Computed values

Within r2SCAN+U+rVV10, CsCrVI6 (cesium chromium vanadium iodide) (P312, trigonal) is found to have an electron effective mass in the ab plane of 7.3 mₑ and an electron effective mass along c of 8.8 mₑ. C24H46Cl2P2Pd (P-1, triclinic) was studied in r2SCAN+rVV10 shifted to the HSE06 gap, where its n(0) equals 1.71, its high-frequency dielectric constant ε∞ equals 2.93, its index of refraction at 589 nm equals 1.74, its long-wavelength birefringence equals 0.088, its optical birefringence at 589 nm equals 0.110 and its Abbe's number equals 35. Within r2SCAN shifted to the HSE06 gap, NaPu(HF2)2F2 (P21/c, monoclinic) is found to have a refractive index (589 nm, 50° from c) of 1.43, a refractive index nb at 589 nm of 1.43 and a refractive index at 589 nm in a direction 32° from the a axis of 1.48. ottemannite ditin trisulfide (Pnma, orthorhombic) was studied in r2SCAN+rVV10, where its B/G equals 1.58, its speed of sound (longitudinal) equals 3.47 km s⁻¹, its transverse elastic wave velocity vt equals 2.03 km s⁻¹, its mean sound velocity vm equals 2.25 km s⁻¹, its Debye characteristic temperature equals 233 K and its theoretical minimum κL equals 0.51 W m-1 K-1. K2BiF5 (Pnma) was studied in r2SCAN shifted to the HSE06 gap with spin–orbit coupling, where its n(0) equals 1.58, its high-frequency dielectric constant ε∞ equals 2.50, its index of refraction at 589 nm equals 1.60, its long-wavelength birefringence equals 0.021, its optical birefringence at 589 nm equals 0.023 and its Abbe's number equals 39. K2CrP2S7 (C2/m, monoclinic) was studied in r2SCAN+rVV10 shifted to the HSE06 gap, where its refractive index at 589 nm in a direction 16° from the a axis equals 2.14, its refractive index (589 nm, 36° from c) equals 2.39 and its refractive index nb at 589 nm equals 2.42. Zr6CS3 (P21/c, monoclinic) was studied in r2SCAN, where its closest Zr–C contact distance equals 2.28 angstrom and its closest Zr–S contact distance equals 2.54 angstrom. PtZnGa2 (Cmcm) was studied in r2SCAN, where its platinum 5d occupation number per atom equals 9.0, its occupied Pt 5d band centre relative to EF equals -4.14 eV, its zinc 3d occupation number per atom equals 10, its occupied Zn 3d band centre relative to EF equals -7.53 eV, its gallium 4s occupation number per atom equals 1.2 and its occupied Ga 4s band centre relative to EF equals -6.71 eV.